Relaxed structures from a DFT study of CO adsorbed on Al/Rh-terminated RhAl(110) precovered with 4.0 Al(CH3) per nm²

They can include metastable forms and reference structures, such as a clean host or a free molecule. Learned potentials proposed many of the starting structures, and made any amorphous part.

A slab (Al36C5H12ORh32), relaxed in rev-vdW-DF2 with the first 32 atoms held:
86
Lattice="10.3569 0 0 -3.4523 9.7646 0 0 0 25" pbc="T T F"
Rh 0.863 1.221 6
Al 3.452 1.221 6
Rh 6.042 1.221 6
Al 8.631 1.221 6
Al 0 3.662 6
Rh 2.589 3.662 6
Al 5.178 3.662 6
Rh 7.768 3.662 6
Rh -0.863 6.103 6
Al 1.726 6.103 6
Rh 4.315 6.103 6
Al 6.905 6.103 6
Al -1.726 8.544 6
Rh 0.863 8.544 6
Al 3.452 8.544 6
Rh 6.042 8.544 6
Al 0 0 8.114
Rh 2.589 0 8.114
Al 5.178 0 8.114
Rh 7.768 0 8.114
Rh -0.863 2.441 8.114
Al 1.726 2.441 8.114
Rh 4.315 2.441 8.114
Al 6.905 2.441 8.114
Al -1.726 4.882 8.114
Rh 0.863 4.882 8.114
Al 3.452 4.882 8.114
Rh 6.042 4.882 8.114
Rh -2.589 7.324 8.114
Al 0 7.324 8.114
Rh 2.589 7.324 8.114
Al 5.179 7.324 8.114
Rh 0.859 1.217 10.193
Al 3.457 1.214 10.232
Al 8.607 1.205 10.239
Rh 5.996 1.253 10.227
Al 0.006 3.656 10.236
Rh 2.6 3.655 10.243
Al 5.187 3.66 10.233
Rh 7.77 3.66 10.195
Rh -0.858 6.099 10.241
Al 1.734 6.099 10.237
Rh 4.317 6.108 10.193
Al 6.904 6.109 10.232
Al -1.732 8.543 10.231
Rh 0.866 8.543 10.194
Rh 6.073 8.522 10.223
Al 3.459 8.571 10.239
Rh 7.742 0.018 12.265
Al 1.745 2.375 12.335
Rh -0.839 2.475 12.304
Al -1.722 4.875 12.331
Al 3.521 4.888 12.338
Rh 6.076 4.923 12.29
Al 0.007 7.322 12.33
Rh 2.565 7.29 12.304
Rh -0.89 9.719 12.29
Al 10.283 0.057 12.402
Al 5.1 7.374 12.403
Rh 4.341 2.424 12.486
Al 6.962 2.453 12.45
Rh 0.894 4.86 12.47
Rh 7.751 7.336 12.477
Al 1.734 9.707 12.45
C 4.231 2.505 14.346
Al -0.055 3.489 14.329
Al 6.785 5.989 14.326
Al 1.86 6.218 14.329
Al -1.661 8.699 14.326
O 4.148 2.566 15.502
C -0.092 3.319 16.282
C 6.657 5.834 16.277
C 2 6.313 16.283
C -1.547 8.868 16.276
H 2.451 0.021 16.548
H -0.636 2.408 16.575
H 6.183 4.88 16.556
H 2.448 7.27 16.59
H 0.929 3.258 16.694
H 2.645 5.5 16.656
H 6.043 6.65 16.692
H -1.014 8.014 16.726
H -2.546 8.914 16.738
H -0.59 4.178 16.761
H 7.643 5.884 16.767
H 1.025 6.212 16.785

A slab (Al36C5H12ORh32), relaxed in rev-vdW-DF2 with the first 32 atoms held:
86
Lattice="10.3569 0 0 -3.4523 9.7646 0 0 0 25" pbc="T T F"
Rh 0.863 1.221 6
Al 3.452 1.221 6
Rh 6.042 1.221 6
Al 8.631 1.221 6
Al 0 3.662 6
Rh 2.589 3.662 6
Al 5.178 3.662 6
Rh 7.768 3.662 6
Rh -0.863 6.103 6
Al 1.726 6.103 6
Rh 4.315 6.103 6
Al 6.905 6.103 6
Al -1.726 8.544 6
Rh 0.863 8.544 6
Al 3.452 8.544 6
Rh 6.042 8.544 6
Al 0 0 8.114
Rh 2.589 0 8.114
Al 5.178 0 8.114
Rh 7.768 0 8.114
Rh -0.863 2.441 8.114
Al 1.726 2.441 8.114
Rh 4.315 2.441 8.114
Al 6.905 2.441 8.114
Al -1.726 4.882 8.114
Rh 0.863 4.882 8.114
Al 3.452 4.882 8.114
Rh 6.042 4.882 8.114
Rh -2.589 7.324 8.114
Al 0 7.324 8.114
Rh 2.589 7.324 8.114
Al 5.179 7.324 8.114
Rh 0.859 1.217 10.193
Al 3.457 1.214 10.232
Al 8.607 1.205 10.239
Rh 5.996 1.253 10.227
Al 0.006 3.656 10.236
Rh 2.6 3.654 10.243
Al 5.187 3.66 10.232
Rh 7.77 3.66 10.195
Rh -0.858 6.099 10.241
Al 1.734 6.1 10.237
Rh 4.317 6.108 10.193
Al 6.904 6.109 10.232
Al -1.732 8.543 10.232
Rh 0.866 8.543 10.195
Rh 6.073 8.522 10.223
Al 3.459 8.571 10.239
Rh 7.742 0.018 12.265
Al 1.744 2.375 12.337
Rh -0.839 2.476 12.304
Al -1.722 4.876 12.33
Al 3.521 4.888 12.336
Rh 6.076 4.923 12.29
Al 0.008 7.322 12.331
Rh 2.565 7.29 12.304
Rh -0.89 9.719 12.29
Al 10.283 0.057 12.402
Al 5.1 7.374 12.403
Rh 4.34 2.424 12.486
Al 6.962 2.453 12.45
Rh 0.895 4.86 12.47
Rh 7.751 7.336 12.476
Al 1.734 9.707 12.45
C 4.228 2.502 14.346
Al -0.061 3.494 14.329
Al 6.785 5.989 14.326
Al 1.866 6.215 14.329
Al -1.662 8.698 14.326
O 4.143 2.561 15.502
C -0.099 3.331 16.283
C 6.667 5.83 16.276
C 2.008 6.305 16.283
C -1.563 8.874 16.276
H -0.779 2.52 16.586
H 6.084 4.937 16.554
H 2.606 7.179 16.583
H -0.923 9.727 16.552
H 0.907 3.096 16.669
H 2.499 5.401 16.679
H 7.661 5.745 16.744
H 6.171 6.71 16.718
H -2.563 9.044 16.709
H -0.43 4.258 16.776
H 1.023 6.382 16.77
H -1.149 7.971 16.752

A slab (Al36C5H12ORh32), relaxed in rev-vdW-DF2 with the first 32 atoms held:
86
Lattice="10.3569 0 0 -3.4523 9.7646 0 0 0 25" pbc="T T F"
Rh 0.863 1.221 6
Al 3.452 1.221 6
Rh 6.042 1.221 6
Al 8.631 1.221 6
Al 0 3.662 6
Rh 2.589 3.662 6
Al 5.178 3.662 6
Rh 7.768 3.662 6
Rh -0.863 6.103 6
Al 1.726 6.103 6
Rh 4.315 6.103 6
Al 6.905 6.103 6
Al -1.726 8.544 6
Rh 0.863 8.544 6
Al 3.452 8.544 6
Rh 6.042 8.544 6
Al 0 0 8.114
Rh 2.589 0 8.114
Al 5.178 0 8.114
Rh 7.768 0 8.114
Rh -0.863 2.441 8.114
Al 1.726 2.441 8.114
Rh 4.315 2.441 8.114
Al 6.905 2.441 8.114
Al -1.726 4.882 8.114
Rh 0.863 4.882 8.114
Al 3.452 4.882 8.114
Rh 6.042 4.882 8.114
Rh -2.589 7.324 8.114
Al 0 7.324 8.114
Rh 2.589 7.324 8.114
Al 5.179 7.324 8.114
Rh 0.854 1.236 10.226
Al 3.459 1.216 10.239
Rh 6.038 1.219 10.195
Al 8.633 1.223 10.229
Al -0.005 3.655 10.235
Rh 2.585 3.655 10.195
Al 5.171 3.668 10.244
Rh 7.785 3.659 10.226
Rh -0.868 6.097 10.195
Al 1.725 6.101 10.23
Rh 4.291 6.129 10.228
Al 6.898 6.108 10.239
Al -1.717 8.54 10.244
Rh 0.896 8.529 10.228
Al 3.453 8.545 10.235
Rh 6.041 8.54 10.195
Rh 7.789 0.031 12.293
Rh 4.335 2.472 12.327
Al 6.893 2.45 12.321
Rh 0.824 4.827 12.291
Al 3.396 4.879 12.344
Rh 5.996 4.876 12.328
Al 0.016 7.269 12.343
Rh -2.567 7.352 12.327
Rh -0.854 9.72 12.327
Al -3.44 9.757 12.321
Al 5.167 0.055 12.447
Al 1.799 2.385 12.417
Al 8.553 4.932 12.417
Al 5.234 7.331 12.447
Rh -0.861 2.444 12.469
Rh 2.6 7.339 12.479
Al 8.536 1.087 14.317
Al 5.16 3.678 14.29
Al 0.09 3.789 14.331
C 2.606 7.347 14.342
Al -1.704 8.532 14.29
O 2.603 7.343 15.503
C 8.429 0.935 16.268
C 5.149 3.687 16.251
C 0.206 3.957 16.281
C -1.688 8.525 16.25
H 7.8 0.075 16.55
H 4.275 4.25 16.618
H 0.837 4.818 16.553
H -0.849 7.91 16.616
H 9.425 0.789 16.717
H 7.994 1.84 16.723
H 5.086 2.667 16.661
H 0.643 3.056 16.741
H -0.788 4.108 16.733
H 6.05 4.172 16.66
H -2.617 8.102 16.664
H -1.555 9.54 16.659

A slab (Al36C5H12ORh32), relaxed in rev-vdW-DF2 with the first 32 atoms held:
86
Lattice="10.3569 0 0 -3.4523 9.7646 0 0 0 25" pbc="T T F"
Rh 0.863 1.221 6
Al 3.452 1.221 6
Rh 6.042 1.221 6
Al 8.631 1.221 6
Al 0 3.662 6
Rh 2.589 3.662 6
Al 5.178 3.662 6
Rh 7.768 3.662 6
Rh -0.863 6.103 6
Al 1.726 6.103 6
Rh 4.315 6.103 6
Al 6.905 6.103 6
Al -1.726 8.544 6
Rh 0.863 8.544 6
Al 3.452 8.544 6
Rh 6.042 8.544 6
Al 0 0 8.114
Rh 2.589 0 8.114
Al 5.178 0 8.114
Rh 7.768 0 8.114
Rh -0.863 2.441 8.114
Al 1.726 2.441 8.114
Rh 4.315 2.441 8.114
Al 6.905 2.441 8.114
Al -1.726 4.882 8.114
Rh 0.863 4.882 8.114
Al 3.452 4.882 8.114
Rh 6.042 4.882 8.114
Rh -2.589 7.324 8.114
Al 0 7.324 8.114
Rh 2.589 7.324 8.114
Al 5.179 7.324 8.114
Rh 0.849 1.226 10.225
Al 3.457 1.213 10.237
Rh 6.026 1.234 10.211
Al 8.64 1.223 10.233
Rh 2.605 3.648 10.211
Al -0.009 3.66 10.233
Al 5.174 3.67 10.237
Rh 7.782 3.657 10.225
Rh -0.848 6.09 10.19
Al 1.72 6.107 10.232
Rh 4.288 6.124 10.227
Al 6.912 6.13 10.238
Al -1.734 8.517 10.238
Rh 0.891 8.523 10.227
Al 3.459 8.54 10.232
Rh 6.027 8.557 10.19
Rh 2.64 0.014 12.306
Rh 7.816 0.029 12.298
Al 1.726 2.434 12.323
Al 6.905 2.448 12.323
Rh 0.814 4.854 12.298
Al 3.393 4.884 12.345
Rh 5.991 4.869 12.306
Rh -2.589 7.324 12.266
Al 1.785 9.763 12.345
Al 8.547 4.929 12.409
Al -0.051 7.324 12.44
Al 5.229 7.323 12.44
Al -3.369 9.718 12.409
Rh -0.863 2.441 12.468
Rh 4.315 2.441 12.469
Rh 2.589 7.324 12.476
Al 3.365 1.066 14.328
Al 8.556 1.082 14.327
Al 0.075 3.8 14.327
Al 5.265 3.815 14.328
C 2.589 7.324 14.339
O 2.589 7.324 15.5
C 3.275 0.939 16.283
C 8.421 0.947 16.278
C 0.209 3.936 16.278
C 5.356 3.94 16.284
H 7.745 0.123 16.558
H 2.493 0.224 16.583
H 6.136 4.657 16.584
H 0.885 4.76 16.559
H 4.233 0.571 16.688
H 9.405 0.744 16.733
H 8.037 1.876 16.729
H 0.593 3.007 16.729
H -0.775 4.138 16.733
H 4.396 4.304 16.689
H 3.065 1.908 16.762
H 5.568 2.971 16.761
